Calculated properties

Crystal, Case, Method, Remark, Result
the gas-phase dissociative electron attachment e⁻ + MoO2Cl(OEt) → MoOCl(OEt)⁻ + O, -, B2GP-PLYP-D3(BJ)//ωB97X-D3(BJ), not checked against measurements, "Eth (thermochemical, 0 K) 5.17 eV"
"HBr-adsorbed bixbyite In2O3(111) (10.1 HBr/nm², initially bare)", "removal of one surface atom as H2O(g), 1.78 nm² slab cell", r²SCAN+rVV10, "not checked against measurements; a rebuilt layer, which a real surface needn't reach; an upper bound", "E_removal (easiest site found, any ligands from the surface) 1.22 eV"
amorphous SiO2 with 4.1 OH per nm², "Hf(NO3)4 adsorbed on a full inhibitor layer of acetic acid (bound by AcOH + OH* → C2H3O2* + H2O; 3.4 per nm²), less one molecule per cell,, 1.45 nm² cell", r²SCAN+rVV10, one patch of a glass that a learned potential made; the slab has a lower form, shortest distance from the molecule's O to the surface's H 2.22 angstrom; shortest distance from the molecule's Hf to an inhibitor's O 2.19 angstrom; Hf height of the precursor above the pristine layer's top heavy atom 0.6 angstrom; q_Bader of the adsorbed molecule -0.12 e
the gas-phase reaction Ru(chd)(CO)2 + B(OH)(OSiH3)2 → RuH(OB(OSiH3)2)(chd)(CO)2, "second reactant: a molecular model of boron's hydroxyl; surface modeled: silica; chd: 1,3-cyclohexadiene", PW6B95-D3(BJ)//ωB97X-D3(BJ), "not checked against measurements; a species has a lower, rearranged form; the path may end in a higher isomer of the product", ΔH_rxn at 298 K -22.9 kJ mol⁻¹
adsorbed CH3NH on the silicon-terminated (210) surface of TiSi (indexed with b < c < a), -, rev-vdW-DF2, -, smallest bond length between N of the adsorbate and Si of the surface 1.88 angstrom; smallest bond length between N of the adsorbate and Ti of the surface 2.17 angstrom; C-H bond length of the adsorbed species 1.10 angstrom; C-N bond length of the adsorbed species 1.48 angstrom; N-H bond length of the adsorbed species 1.03 angstrom
the gas-phase abstraction MoH2Cp2 + NH2 → MoHCp2 + NH3, -, r²SCAN-D4//ωB97X-D3(BJ), the same calculation in ωB97M-V missed its lab check on activation energies, activation enthalpy at 298 K relative to the separated reactants on the doublet surface -14.5 kJ mol⁻¹
AlHF2 on Rh(111), -, RPBE//rev-vdW-DF2, the same calculation in rev-vdW-DF2 missed its lab check; a bond is so stretched that an adsorbate may be little more than its pieces, "adsorption energy, with more negative values meaning stronger binding -1.72 eV; formation energy relative to Al(s), HF(g) and H2(g) -3.80 eV"
gas-phase oxidative addition CoCp(CO) + CH3CH2I → Co(C2H5)CpI(CO), -, ωB97X-D3(BJ), spin-contaminated, "ΔS‡(298 K, 1 bar) relative to separated reactants on the singlet surface -187.0 J/(mol K); zero-point energy correction to the activation enthalpy from separated reactants (singlet pathway) -0.7 kJ mol⁻¹"
low-density a-InGaZnO4 model with ρ = 5.53 g·cm⁻³, "O atom (bonded to 2 In and 2 Zn; 2.88 Å from the defect) at interstitial H (charge -1; as H on metal; nearest metals Ga at 1.6 Å, Zn at 1.7 Å, Ga at 3.1 Å, Ga at 3.1 Å and Ga at 3.1 Å)", r2SCAN, such values missed their lab check; a learned potential made the glass; usually not the lowest form at this charge, ¹⁷O quadrupolar coupling constant C_Q 2.09 MHz; electric field gradient asymmetry parameter 0.77
"Si–O bond scission in aqueous Si(OSiH3)(OH)2-OSiH3, a molecular model of SiO2, by H2O with the aid of H3PO4", "3 additional explicit H₂O, etchant at 1 mol L⁻¹, associative reaction path", PBE0-D3(BJ)/SMD//B3LYP-D4, this method missed its lab check; the change with temperature is unreliable, log10 of the Eyring rate constant per bond (s⁻¹) at 80 °C and 1 M etchant -1.0; log10 of the Eyring rate constant per bond (s⁻¹) at 160 °C and 1 M etchant -0.7
amorphous indium gallium zinc oxide with an atomic ratio of In:Ga:Zn = 10:1:1, "O atom (neighbours In at 2.08 Å (which has 3 O), In at 2.16 Å (5 O), In at 2.18 Å (5 O), In at 2.60 Å (6 O); 2.26 Å from the defect) at an O vacancy (charge +1; the missing O was bonded to 3 In; nearest metals In at 1.7 Å, In at 2.1 Å, In at 2.7 Å, In at 3.0 Å and In at 3.5 Å)", HSE06 on r²SCAN geometries, not checked against measurements; a learned potential made the glass; the structure isn't a minimum in HSE06; this form is never the stable one in HSE06, A_iso(¹⁷O) -35.9 MHz; ¹⁷O hyperfine tensor eigenvalue closest to zero -19.9 MHz; ¹⁷O hyperfine principal value (intermediate in magnitude) -20.5 MHz; ¹⁷O HFC tensor principal value of greatest magnitude -67.2 MHz
Si, "N–Ge defect pair (N_i–Ge_Si), charge 0, spin 1/2, about Cs symmetry, nucleus: Si with 4 Si at 2.37 to 2.46 Å, 3.31 Å from the atom with the most spin", DD-PBE0 on HSE06 geometries, -, local spin population from Voronoi analysis 0.051 electrons